First-principles data

formula & symmetry & case & method & remark & result \\
\hline
Ge$_4$PbS$_2$Se$_3$ & R3m & - & HSE & - & calculated band gap 0.8 eV \\
AlNiO$_3$ & R$\bar{3}$ & - & r²SCAN & - & volume 9 Å^3/atom \\
Ag$_2$S$_3$SeSiSr & P1 & - & rev-vdW-DF2 & - & m$_h$* (harmonic average over directions) 0.396 m₀ \\
N$_6$Nb$_2$TiZr$_3$ & P3m1 & - & GGA-PBEsol & - & formation energy -1.6 eV atom⁻¹ \\
HgTe$_3$Zn$_2$ & I2$_1$2$_1$2$_1$ & - & HSE & - & calculated band gap 0.4 eV \\
NiPd$_8$RuV$_2$ & C2/m & +2.4% axial strain in the [010] direction & GGA-PBEsol & - & calculated band gap 0.0 eV \\
BeMg$_2$Te$_4$Zn & P$\bar{4}$2m & - & r2SCAN+D3(BJ)-ATM & - & static relative permittivity 8 \\
Al8As5Sb3 & R3m & - & GGA-PBEsol & doubtful & average electron effective mass 0.11 m₀ \\
Mg2GeSiP4 & I-4 & - & HSE & - & calculated band gap 2.1 eV \\
CoIr$_2$Ni & C2/m & +0.75% axial strain in the [100] direction & DFT-LDA & - & net magnetization 0.5 Bohr magnetons per atom \\
Ru$_2$SiTa & P4/mmm & - & GGA-PBEsol & - & direction-averaged ρλ 8.513 10⁻¹⁶ Ω m²; ρλ perpendicular to the c-axis 6.894 10⁻¹⁶ Ω m²; ρλ figure of merit for c-axis transport 16.05 10⁻¹⁶ Ω m²; Poisson's ratio ν$_H$ in the Hill approximation 0.323; polycrystalline longitudinal sound velocity 5.891 km/s; speed of sound (shear waves, polycrystal) 3.012 km/s \\
Nb$_2$SSe$_5$Sn & P3m1 & - & r2SCAN+D3(BJ) & without LO-TO splitting & top zone-centre optical mode 348 cm⁻¹ \\
In6P3As2Sb & P3m1 & - & r²SCAN & without LO-TO splitting & top zone-centre optical mode 324 cm⁻¹ \\
AuCuGe$_2$La$_2$Zn$_4$ & Amm2 & - & HSE12s & - & volume 20 Å^3/atom \\
L12 CrNi$_3$ & - & +1% axial strain in the [001] direction & GGA-PBEsol & - & volume 11 Å^3/atom \\
Ca$_3$N$_6$W$_2$ & I4/mmm & -2.4% isotropic strain within the (001) plane & PET-MAD-S 1.6 (machine-learned potential) & without LO-TO splitting & top zone-centre optical mode 884 cm⁻¹ \\
GeO$_8$Si$_2$Ti & Immm & -0.8% isotropic strain within the (001) plane & rigid-ion Morse (force field) & - & volume 9 Å^3/atom \\
Cs2MoF5 & P4/mmm & +1.5% biaxial strain in the (001) plane, other dimensions held & DFT-LDA & not the ground state & calculated band gap 0.8 eV \\
GeNa$_2$O$_6$Te & R$\bar{3}$ & lattice fixed to that of Na$_2$TiTeO$_6$ & r²SCAN & without LO-TO splitting & top zone-centre optical mode 767 cm⁻¹ \\
ClLuTe & P4/nmm & - & rMS-RPBEl & - & m$_h$* (harmonic average over directions) 0.321 m₀ \\
CoFe$_8$ & I4/mmm & - & HISS & - & volume 10 Å^3/atom \\
Au$_2$ScZr & P4mm & - & revTPSS & - & average DOS within approximately ±0.4 eV of the Fermi level 0.936 states/eV per atom \\
As$_2$Ca$_2$Zn & Cmc2$_1$ & - & r²SCAN & - & formation energy -1.2 eV atom⁻¹ \\
SrMgCu2Ag2 & P-3m1 & - & GGA-PBEsol & - & bulk modulus B$_0$ 60 GPa \\